Simulation summary

| crystal | case | theory | remark | result |
|---|---|---|---|---|
| melt-quenched amorphous O-Zr-Si (16.7 at.% Zr and 16.7 at.% Si, balance O) | H interstitial, ⟨…⟩ over sites | r²SCAN | the same calculation in HSE06 failed its lab check; a learned potential made the glass | transition level ε(+/0) measured from the VBM 3.84 eV; transition level ε(0/−) measured from the VBM 2.88 eV; transition level ε(+/−) measured from the VBM 3.36 eV |
| melt-quenched amorphous O-La (40 at.% La, balance O) | Nb-for-La substitution, ⟨…⟩ over sites | HSE | this method failed its lab check; a learned potential made the glass | transition level ε(2+/+) measured from the VBM 3.80 eV; transition level ε(2+/+) measured down from the CBM 0.96 eV; transition level ε(+/0) measured from the VBM 3.87 eV; transition level ε(+/0) measured down from the CBM 0.89 eV; transition level ε(0/−) measured from the VBM 4.15 eV; transition level ε(0/−) measured down from the CBM 0.61 eV |